Compound & Symmetry & Theory & Result \\
\hline
Cr$_4$AlAgSe$_8$ & F$\bar{4}$3m & r²SCAN & mean on site force constant (Ag) 77 N/m; mean on site force constant (Al) 135 N/m; mean on site force constant (Cr) 166 N/m; mean on site force constant (Se) 136 N/m \\
triclinic Al$_{11}$Mn$_4$ & - & r²SCAN & mean on site force constant (Mn) 179 N/m; mean on site force constant (Al) 132 N/m \\
MnTl$_2$CsCl$_5$ & I4/mcm & r2SCAN+U+rVV10 & mean on site force constant (Cs) 32 N/m; mean on site force constant (Tl) 25 N/m; mean on site force constant (Mn) 131 N/m; mean on site force constant (Cl) 49 N/m \\
GaAl3O6 & R-3 & r²SCAN & mean on site force constant (Ga) 326 N/m; mean on site force constant (Al) 328 N/m; mean on site force constant (O) 288 N/m \\